{"compound": "PdNiSi2(010)", "space_group": "#31", "system": "t_film = 16.1 Å", "method": "DFT (PBEsol)", "average nearest-neighbor distance [angstrom]": 2.329, "separation of the film's two opposite outermost atomic planes [angstrom]": 14.89, "smallest interatomic separation [angstrom]": 2.250}
{"compound": "MoSTe", "space_group": "#164", "system": "nanosheet, 3 layers thick", "method": "PBE+D3(BJ)", "average nearest-neighbor distance [angstrom]": 2.515, "thickness excluding van der Waals radii [angstrom]": 16.34, "average interlayer distance d [angstrom]": 6.477}
{"compound": "Nb3S4(0001)", "space_group": "#176", "system": "t_film = 8.4 Å", "method": "DFT (r2SCAN)", "average nearest-neighbor distance [angstrom]": 2.426, "separation of the film's two opposite outermost atomic planes [angstrom]": 7.314, "smallest interatomic separation [angstrom]": 2.317}
{"compound": "ilmenite-type ZnTiO3(0001)", "space_group": "#148", "system": "t_film = 9.2 Å", "method": "DFT (PBEsol)", "average nearest-neighbor distance [angstrom]": 1.890, "separation of the film's two opposite outermost atomic planes [angstrom]": 7.216, "smallest interatomic separation [angstrom]": 1.855}
{"compound": "AgAl5(001)", "space_group": "#10", "system": "t_film = 20.8 Å", "method": "DFT (LDA)", "average nearest-neighbor distance [angstrom]": 2.778, "separation of the film's two opposite outermost atomic planes [angstrom]": 18.35, "smallest interatomic separation [angstrom]": 2.734}
{"compound": "stishovite (SiO2)", "space_group": "P42/mnm", "system": "(001) surface, 5.4 Å film", "method": "DFT (PBEsol)", "average nearest-neighbor distance [angstrom]": 1.675, "separation of the film's two opposite outermost atomic planes [angstrom]": 6.068, "smallest interatomic separation [angstrom]": 1.675}
{"compound": "B2NP(11-20)", "space_group": "#160", "system": "t_film = 8.7 Å", "method": "DFT (PBE)", "average nearest-neighbor distance [angstrom]": 1.637, "separation of the film's two opposite outermost atomic planes [angstrom]": 8.133, "smallest interatomic separation [angstrom]": 1.486}
{"compound": "L12 Fe3Ni", "space_group": "Pm-3m", "system": "(111) surface, 6.0 Å film", "method": "DFT (PBEsol)", "average nearest-neighbor distance [angstrom]": 2.477, "separation of the film's two opposite outermost atomic planes [angstrom]": 4.135, "smallest interatomic separation [angstrom]": 2.469}
{"compound": "InGa3Se2S2", "space_group": "#156", "method": "PBE+D3(BJ)", "average nearest-neighbor distance [angstrom]": 2.466, "cell length a [angstrom]": 3.747, "length of lattice vector c [angstrom]": 15.94, "avg. distance from In to its 4 NNs [angstrom]": 2.601, "avg. distance from Ga to its 4 NNs [angstrom]": 2.444}
{"compound": "NiCu", "space_group": "C2/m", "system": "(110) surface, 4.7 Å film", "method": "DFT (PBEsol)", "average nearest-neighbor distance [angstrom]": 2.373, "separation of the film's two opposite outermost atomic planes [angstrom]": 3.773, "smallest interatomic separation [angstrom]": 2.337}
{"compound": "SrAuBi(11-20)", "space_group": "#194", "system": "t_film = 4.9 Å", "method": "DFT (PBE)", "average nearest-neighbor distance [angstrom]": 2.908, "separation of the film's two opposite outermost atomic planes [angstrom]": 3.097, "smallest interatomic separation [angstrom]": 2.815}
{"compound": "Ta2VC3(010)", "space_group": "#71", "system": "t_film = 4.4 Å", "method": "DFT (PBEsol)", "average nearest-neighbor distance [angstrom]": 2.089, "separation of the film's two opposite outermost atomic planes [angstrom]": 2.380, "smallest interatomic separation [angstrom]": 2.061}
{"compound": "PdTaNbSe6", "space_group": "#8", "system": "nanosheet, 2 layers thick", "method": "rVV10", "average nearest-neighbor distance [angstrom]": 2.571, "thickness excluding van der Waals radii [angstrom]": 10.22, "average interlayer distance d [angstrom]": 6.280}
{"compound": "W6C5", "space_group": "C2/m", "system": "(110) surface, 13.1 Å film", "method": "DFT (PBEsol)", "average nearest-neighbor distance [angstrom]": 2.065, "separation of the film's two opposite outermost atomic planes [angstrom]": 11.91, "smallest interatomic separation [angstrom]": 1.957}
{"compound": "YTh3(111)", "space_group": "#221", "system": "t_film = 8.6 Å", "method": "DFT (r2SCAN)", "average nearest-neighbor distance [angstrom]": 3.490, "separation of the film's two opposite outermost atomic planes [angstrom]": 5.673, "smallest interatomic separation [angstrom]": 3.478}
{"compound": "WC-type NbN(11-20)", "system": "t_film = 8.9 Å", "method": "DFT (PBE)", "average nearest-neighbor distance [angstrom]": 2.155, "separation of the film's two opposite outermost atomic planes [angstrom]": 7.202, "smallest interatomic separation [angstrom]": 2.055}